According to RPBE, O at a vacancy of Ni near Ni on Al's site in Ni₅Al₃ (Cmmm) (replacing one 2b Al atom, with the a axis shorter than b) (remark: not checked against measurements; probably only metastable against splitting into two defects; it's magnetic in only some functionals) has a formation energy relative to that of off-center O on Al's site, at the 2b Al site of -0.52 eV.